{"formula": "amorphous In-Ga-Zn oxide (In:Ga:Zn = 5:1:6)", "case": "O atom (bonded to 3 In and 1 Zn; 2.40 Å from the defect) at interstitial H (charge -1; as H on metal; nearest metals Zn at 1.6 Å, Zn at 1.7 Å, In at 2.7 Å, In at 3.4 Å and Ga at 3.6 Å)", "xc": "DFT-r2SCAN", "remark": "not checked against measurements; a learned potential made the glass; usually not the lowest form at this charge; includes a lasting rearrangement of the glass; without the cell's charged background, about 0.2 eV higher per unit of positive charge; with the core hole its sign may differ", "initial-state O 1s binding-energy shift (relative to its element's mean in the defect-free film) [eV]": -0.13, "initial-state O 1s binding-energy shift (relative to the same atom without the defect) [eV]": -0.50}
{"formula": "amorphous InGaZnO4 cooled from the melt at 3 K/ps", "case": "O atom (bonded to 2 Ga and 2 Zn; 2.68 Å from the defect) at an O vacancy holding one H (charge +1; as H on metal; the missing O was bonded to 1 In and 2 Ga; nearest metals Ga at 1.5 Å, Ga at 2.0 Å, In at 2.5 Å, In at 3.2 Å and Ga at 3.6 Å)", "xc": "DFT-r2SCAN", "remark": "not checked against measurements; a learned potential made the glass; includes a lasting rearrangement of the glass; without the cell's charged background, about 0.2 eV higher per unit of positive charge; with the core hole its sign may differ", "initial-state O 1s binding-energy shift (relative to its element's mean in the defect-free film) [eV]": 0.35, "initial-state O 1s binding-energy shift (relative to the same atom without the defect) [eV]": -0.47}
{"formula": "amorphous indium gallium zinc oxide with an atomic ratio of In:Ga:Zn = 1:1:4", "case": "O atom (bonded to 4 Zn; 3.38 Å from the defect) at interstitial H (charge +1; as a hydroxyl; nearest metals Zn at 2.3 Å, Zn at 2.5 Å, Zn at 2.5 Å, In at 2.6 Å and Ga at 2.7 Å)", "xc": "DFT-r2SCAN", "remark": "not checked against measurements; a learned potential made the glass; without the cell's charged background, about 0.2 eV higher per unit of positive charge; with the core hole its sign may differ", "initial-state O 1s binding-energy shift (relative to its element's mean in the defect-free film) [eV]": 0.30, "initial-state O 1s binding-energy shift (relative to the same atom without the defect) [eV]": 0.00}
{"formula": "amorphous indium gallium zinc oxide with an atomic ratio of In:Ga:Zn = 4:2:3", "case": "O atom (bonded to 1 In, 1 Ga and 2 Zn; 3.78 Å from the defect) at an O vacancy holding two H (charge +2; as one H on metal and a hydroxyl; the missing O was bonded to 3 In and 1 Zn; nearest metals In at 2.0 Å, Zn at 2.1 Å, In at 2.3 Å, In at 2.7 Å and Ga at 3.1 Å)", "xc": "DFT-r2SCAN", "remark": "not checked against measurements; a learned potential made the glass; without the cell's charged background, about 0.2 eV higher per unit of positive charge; with the core hole its sign may differ", "initial-state O 1s binding-energy shift (relative to its element's mean in the defect-free film) [eV]": 0.35, "initial-state O 1s binding-energy shift (relative to the same atom without the defect) [eV]": -0.54}